rhombohedral C6H4Br5Mo2S4 [R-3]; r²SCAN+rVV10; average Bader volume of Mo: 13.7 Å3; average Bader volume of C: 11.5 Å3; average Bader volume of H: 6.1 Å3; average Bader volume of S: 25.0 Å3; average Bader volume of Br: 34.6 Å3
orthorhombic manganese aluminum oxide (MnAl2O4) [Imma]; r²SCAN+U; average Bader volume of Mn: 8.7 Å3; average Bader volume of Al: 3.6 Å3; average Bader volume of O: 13.3 Å3
half-Heusler MnCoSb [F-43m]; r2SCAN meta-GGA; average Bader volume of Mn: 12.6 Å3; average Bader volume of Co: 14.2 Å3; average Bader volume of Sb: 23.2 Å3
tetragonal SmCr4Al8 [I4/mmm]; r2SCAN meta-GGA; average Bader volume of Sm: 19.0 Å3; average Bader volume of Cr: 16.6 Å3; average Bader volume of Al: 16.0 Å3
orthorhombic Rb4P3 [Cmcm]; r²SCAN+rVV10; average Bader volume of Rb: 29.7 Å3; average Bader volume of P: 36.9 Å3
monoclinic CoPtSb6 [C2/m]; r²SCAN+rVV10; average Bader volume of Co: 13.7 Å3; average Bader volume of Pt: 23.3 Å3; average Bader volume of Sb: 26.6 Å3
RbV(SO4)2 [P-3]; r²SCAN+U; average Bader volume of Rb: 26.5 Å3; average Bader volume of V: 7.9 Å3; average Bader volume of S: 3.5 Å3; average Bader volume of O: 15.5 Å3
Rb3NaIr2O8 [C2/m]; r2SCAN meta-GGA; average Bader volume of Rb: 25.3 Å3; average Bader volume of Na: 8.6 Å3; average Bader volume of Ir: 15.8 Å3; average Bader volume of O: 17.3 Å3
trechmannite AgAsS2; r2SCAN meta-GGA; average Bader volume of Ag: 19.9 Å3; average Bader volume of As: 21.2 Å3; average Bader volume of S: 23.6 Å3
CaLaAgSe3 [Cmcm]; r²SCAN+rVV10; average Bader volume of Ag: 20.7 Å3; average Bader volume of Ca: 15.0 Å3; average Bader volume of La: 21.4 Å3; average Bader volume of Se: 33.1 Å3
tetragonal Pt9Zn2In [P4/mmm]; r2SCAN meta-GGA; average Bader volume of Pt: 16.8 Å3; average Bader volume of Zn: 9.8 Å3; average Bader volume of In: 12.6 Å3
tetragonal Ni2MnAl [P4/mmm]; r2SCAN meta-GGA; average Bader volume of Ni: 15.2 Å3; average Bader volume of Mn: 11.0 Å3; average Bader volume of Al: 6.5 Å3
tetragonal CrNiPd2 [P4/mmm]; r2SCAN meta-GGA; average Bader volume of Cr: 10.4 Å3; average Bader volume of Ni: 11.9 Å3; average Bader volume of Pd: 16.2 Å3
monoclinic CaBi2O5 [P21/c]; r2SCAN meta-GGA; average Bader volume of Ca: 12.6 Å3; average Bader volume of Bi: 19.0 Å3; average Bader volume of O: 18.6 Å3
orthorhombic BiCu2S3 [Fdd2]; r2SCAN meta-GGA; average Bader volume of Bi: 25.0 Å3; average Bader volume of Cu: 13.5 Å3; average Bader volume of S: 24.4 Å3
orthorhombic FeTaTe4 [Pmn21]; r²SCAN+rVV10; average Bader volume of Fe: 12.2 Å3; average Bader volume of Ta: 15.1 Å3; average Bader volume of Te: 31.7 Å3